With PET-MAD-S 1.6 (machine-learned potential), we obtain for NaLiCdSiS2Se2 (P1) a lowest optical phonon at the zone centre (negative if imaginary) of 56.81 cm⁻¹.
With GGA-PBEsol, we obtain for Na2CdSnSTe3 (Cm, #8) (in the unit cell of Na2ZnSnSTe3) a mean distance to the nearest neighbour of 2.614 Å and a mean distance from the Cd site to its first shell of neighbours of 2.536 Å.
Calculations on CdZnIn4O8 (R3m) with r²SCAN yield a mean electron mass of 0.19 electron masses.
Calculations on BaMgGa2Al (I-4m2) with HSE yield an elastic constant C33 of 82.17 GPa, an elastic constant C44 of 51.01 GPa, a Poisson's ratio (Hill average) of 0.186, a longitudinal speed of sound in a polycrystal of 4.677 km/s, a transverse speed of sound in a polycrystal of 2.904 km/s and an elastic Debye temperature of 330.5 K.
Calculations on the francium lutetium selenide FrLuSe<sub>2</sub> (R-3m) with GGA-PBEsol yield an energy of formation of -1.63 eV per atom.
Calculations on Ag<sub>2</sub>Sb<sub>2</sub>O<sub>7</sub> (C2/m) with GGA-PBEsol yield a density of states within about 0.4 eV of the Fermi level of 0.311 states/eV per atom.
With r²SCAN, we obtain for the indium selenide In<sub>2</sub>Se (Cmcm) a density of states within about 0.2 eV of the Fermi level of 0.215 states/eV per atom.
Calculations on the lutetium manganese nickel silicide Lu<sub>2</sub>Mn<sub>3</sub>NiSi<sub>4</sub> (C222) with GGA-PBEsol yield a volume of 14.5 Å³ per atom.